DFT results

monoclinic HfO2, Cu_i–Ba_Hf, charge +1, spin 1, about C1 symmetry, nucleus: Cu with 4 O at 1.90 to 1.93 Å and 2 Hf at 2.55 to 2.56 Å, part of the defect and with the most spin; r2SCAN on HSE06 geometries (remark: transition-metal guests' couplings missed their lab check; the orbital term is left out, and may be large); dipolar ⁶³Cu hyperfine coupling A_dip (A∥ = A_iso + 2A_dip): -111 MHz
zircon-type HfSiO4, Cu_Hf, charge -1, spin 1, about C2v symmetry, nucleus: Cu with 6 O at 1.99 to 2.18 Å, part of the defect and with the most spin; PBEsol on HSE06 geometries (remark: transition-metal guests' couplings missed their lab check; the orbital term is left out, and may be large); dipolar ⁶³Cu hyperfine coupling A_dip (A∥ = A_iso + 2A_dip): 12.2 MHz
zincite (ZnO), Ga_Zn–Cu_Zn, charge +1, spin 1/2, about C1 symmetry, nucleus: Cu with 4 O at 1.91 to 2.20 Å, part of the defect and with the most spin; HSE06 (remark: transition-metal guests' couplings missed their lab check; the orbital term is left out, and may be large); dipolar ⁶³Cu hyperfine coupling A_dip (A∥ = A_iso + 2A_dip): -289 MHz